crystal & space group & case & method & result \\
\hline
CaF2-type CoSi2 & - & double counting: fixed, bands: r2scan, kelvin: 600 & r²SCAN+DMFT at 600 K with a fixed double counting & magnetic ions' share of the states at the poorer edge of the gap by DMFT, taken as 0 if there is no gap or a wide band sets it 0.00 % \\
Ta2WSi(110) surface & No. 133 & - & r2SCAN meta-GGA & work function 3.65 eV \\
YRhOsS5 & C2/m & - & r²SCAN+rVV10 & volume 17.0 Å³/atom \\
SrMgGe & Pnma & - & r2SCAN meta-GGA & formation energy -0.63 eV/atom \\
SrMn(CO3)2 & R-3 & - & PET-OMat, harmonic, on a structure that the potential relaxed and DFT didn't & lowest optical phonon at Γ (negative if imaginary) by a learned potential 94 cm⁻¹; highest phonon at Γ without the LO shift by a learned potential 1395 cm⁻¹; lowest phonon among the waves that double the cell (negative if imaginary) by a learned potential 40 cm⁻¹; most imaginary phonon (negative, or 0 if there is none) by a learned potential 0 cm⁻¹; top of the phonon spectrum by a learned potential 1486 cm⁻¹; mean phonon frequency by a learned potential 511 cm⁻¹ \\
Ba3YWAs5 & No. 15 & - & r2SCAN meta-GGA & density 5.58 g/cm³; energy above competing phases 85 meV/atom; cohesive energy 4.38 eV/atom \\
GeO & No. 63 & no spin & r²SCAN+rVV10 & density 4.59 g/cm³; cohesive energy 4.51 eV/atom \\
KMn3Fe2O8(OH)3 & Cmc21 & - & r²SCAN+U & volume 9.6 Å³/atom \\